First-principles data

Al1 Ni6 Zn1 (Fm$\bar{3}$m, cubic); r²SCAN; density 8.38 g/cm³; cohesive energy 4.38 eV/atom; states at Fermi level 0.556 per eV per atom
V9W3Au6C8 (P31m); r²SCAN; density 11.98 g/cm³; energy above competing phases 65 meV/atom; cohesive energy 6.03 eV/atom; states at Fermi level 0.53 per eV per atom
Ni4GaSi7 (I-42m); r²SCAN; density 5.30 g/cm³; energy above competing phases -13 meV/atom; cohesive energy 4.89 eV/atom; states at Fermi level 0.20 per eV per atom
Al5 Ge1 P4 (R3m, rhombohedral); PBEsol; density 2.62 g/cm³; energy above competing phases 61 meV/atom; states at Fermi level 0.13 per eV per atom
Pb1 Pt2 Te1 (R3m, rhombohedral); r²SCAN; density 12.62 g/cm³; cohesive energy 4.35 eV/atom; states at Fermi level 0.526 per eV per atom
F1 K2 Mo2 O8 Sc1 (P4$_{2}$/m, tetragonal); r²SCAN+U+rVV10; density 2.41 g/cm³
Ba5Ru2O10 (P63/mmc); r²SCAN; density 6.31 g/cm³; energy above competing phases 9 meV/atom; cohesive energy 5.36 eV/atom
Al4 Cr1 Mo1 (F222, orthorhombic); r²SCAN; density 4.69 g/cm³; energy above competing phases 125 meV/atom; cohesive energy 4.10 eV/atom; states at Fermi level 0.31 per eV per atom
spinel cadmium indium selenide (Fd$\bar{3}$m, cubic); r²SCAN+rVV10; density 5.92 g/cm³; energy above competing phases -21 meV/atom; cohesive energy 3.20 eV/atom [measured: CdIn2Se4 (tetragonal pseudocubic, P-42m): density 5.54 g/cm³]
W2NiRu (I4/mmm); r²SCAN; density 15.74 g/cm³; energy above competing phases 78 meV/atom; cohesive energy 6.68 eV/atom; states at Fermi level 0.43 per eV per atom
cubic perovskite NaMoO$_{3}$; r²SCAN+rVV10; density 4.83 g/cm³; energy above competing phases 6 meV/atom; cohesive energy 5.36 eV/atom; states at Fermi level 0.21 per eV per atom
Lu1 N3 W1 (P2$_{1}$/m, monoclinic); r²SCAN; density 8.92 g/cm³; energy above competing phases -78 meV/atom; cohesive energy 6.50 eV/atom